Computed values

Li4Rb4SSeTe2 (I4mm) | GGA-PBEsol | G$_{VRH}$ 13.13 GPa | modulus of elasticity (Hill average) 32.81 GPa | highest phonon frequency at q = 0 for the cell used in the calculation 376.8 cm-1 | mixing enthalpy with respect to P4mm Rb$_2$Li$_2$SeTe and P4mm Rb$_2$Li$_2$STe -0.155 meV atom⁻¹ | Poisson's ratio (Voigt–Reuss–Hill average) 0.250 | polycrystalline longitudinal elastic wave velocity v$_l$ 3.284 km/s
Ba$_2$WO$_5$ (Pnma), antimony substituting for tungsten (Sb$_\text{W}$), 1 of 4 replaced | r²SCAN | unit-cell parameter a 7.449 angstrom | length of lattice vector b 5.745 angstrom | lattice parameter c 11.56 angstrom | average distance from the dopant site to its 6 nearest neighbors 1.994 angstrom | relative change in volume per atom 0.754 %
LaRhNiSi$_2$ (I-4m2) | MACE-MPA-0 (machine-learned potential) (remark: without LO-TO splitting) | highest Γ-point phonon frequency 310 cm-1
Ga$_3$AlP$_3$Sb (Amm2), tin substituting for aluminum (Sn$_\text{Al}$), 1 of 4 replaced | HSE | substitution energy 2.10 eV
MgZnIn, (11-20) film, about 9 Å thick, with Al for the outermost In | HSE | theoretical band-gap energy 0.00 eV
ordered Hg$_{0.25}$Zn$_{0.75}$S (Pm) | GGA-PBEsol | theoretical max. energy gap near E$_F$ 1.090 eV | theoretical energy gap between occupied and unoccupied states 1.090 eV
Sr$_2$PtZn$_3$Ga$_4$ (P-4m2), neutral gallium-site vacancy (V$_\text{Ga}$) (site 1 of 3), 30-atom cell, μ$_i$ = μ$_i$(pure element) | GGA-PBEsol | defect formation energy 1.10 eV
Nb$_2$V$_2$C$_3$(001) (C2/m), 10.0-Å-thick slab | SOGGA | N(E) within ~0.2 eV of E$_F$ 0.547 states/eV per atom
PbBrI (Pnma) | GW (G₀W₀@r2SCAN) | theoretical band-gap energy 3.54 eV
SnPtS$_4$ (P-3m1), selenium substituting for sulfur (Se$_\text{S}$) (site 1 of 4), 1 of 24 replaced | PET-OMat-S+D3(BJ) (machine-learned potential) | substitution energy 0.33 eV
Hf$_2$Cu$_3$Ga (Fmmm) | M11-L | N(E) within ~0.4 eV of E$_F$ 0.620 states/eV per atom
HfSnS$_2$Se$_2$ (C2/m), bromine substituting for sulfur (Br$_\text{S}$) (next to 3 Sn), 1 of 8 replaced | MACE-MPA-0+D3(BJ) (machine-learned potential) | substitution energy -0.44 eV
MoRuAl4 (Cmmm), (100) surface, 6.8 Å film | GGA-PBEsol | N(E) within ~0.2 eV of E$_F$ 0.774 states/eV per atom
Al$_3$PAs$_2$ (I-4m2), neutral hydrogen interstitial defect (H$_\text{i}$), simulation box of 30 atoms | DD-RSH-CAM (remark: doubtful: a hybrid seldom loses a moment, so this one has probably kept a false state from its start) | theoretical max. energy gap near E$_F$ 1.493 eV | theoretical energy gap between occupied and unoccupied states 0.000 eV | total spin moment m$_s$ of the cell 0.000 μB | largest on-site spin moment 0.000 μB
RhGe$_4$(10-10) (P3$_1$21), 8.9-Å-thick slab | r2SCAN+rVV10 | WF 4.61 eV
Nb$_{13}$W$_3$ (Amm2), neutral niobium-site vacancy (V$_\text{Nb}$) (site 7 of 7), in the niobium-rich limit, using a cell of 32 atoms | vdW-DF2 (remark: doubtful: it includes the strain energy of another functional's geometry) | defect formation energy 1.79 eV
MgPd$_3$In$_3$ (R-3m) | r²SCAN | N(E) within ~0.4 eV of E$_F$ 0.385 states/eV per atom
GaAl$_5$N$_4$P$_2$ (Cm) | r²SCAN | unit-cell parameter a 17.71 angstrom | length of lattice vector b 3.357 angstrom | lattice parameter c 5.398 angstrom
Pt$_2$PdAu$_9$ (P4/mmm), neutral platinum-site vacancy (V$_\text{Pt}$), simulation box of 24 atoms | r²SCAN | mean outward relaxation of the nearest neighbours around the defect -0.028 angstrom | maximum displacement of a host atom from its unrelaxed position 0.049 angstrom
Ta$_2$WAl (P4/mmm) | HSE | N(E) within ~0.4 eV of E$_F$ 0.414 states/eV per atom | G$_{VRH}$ 100.5 GPa | modulus of elasticity (Hill average) 260.2 GPa | second-order elastic constant C$_{11}$ 299.2 GPa | second-order elastic constant C$_{12}$ 178.6 GPa | second-order elastic constant C$_{13}$ 147.3 GPa
Ba$_2$ScAgO$_4$ (P4/mmm), cadmium substituting for scandium (Cd$_\text{Sc}$), 1 of 4 replaced | r2SCAN-L (remark: doubtful: it includes the strain energy of another functional's geometry) | substitution energy 7.79 eV
Ca$_2$Au$_2$PSb (P3m1), neutral phosphorus-site vacancy (V$_\text{P}$), simulation box of 24 atoms | r²SCAN (remark: doubtful) | N(E) within ~0.4 eV of E$_F$ 0.166 states/eV per atom
Ta$_2$W$_2$Mo$_3$P$_7$ (P3m1) | r²SCAN | unit-cell parameter a 3.255 angstrom | lattice parameter c 22.58 angstrom
Sc2Zn3Si (Fmmm), neutral Sc vacancy (next to 2 Sc, 2 Si and 10 Zn), 36-atom cell | r2SCAN+D3(BJ)-ATM | N(E) within ~0.4 eV of E$_F$ 0.493 states/eV per atom